First-principles data

orthorhombic Cd1 Se4 Zn3 (100) surface (Pmn2₁) by r2SCAN+rVV10 → surface energy 0.48 J/m²
triclinic Al7 Li1 N16 Ti8 (P1̄) by r2SCAN → bulk modulus 269 GPa
CeHCl2 (P63/mmc) by r2SCAN+rVV10 → enthalpy of formation -2.08 eV per atom
hexagonal Si3 Y5 (P6₃/mcm) by r2SCAN+rVV10 → mean atomic volume 24.6 Å3/atom